DFT results

At the vdW-DF2 level, ZrTi2Pt9 (space group P-3m1) (remark: doubtful: it includes the strain energy of another functional's geometry) shows an energy of mixing from TiPt3 and ZrPt3 in the Pm-3m structure of 4.564 meV/atom.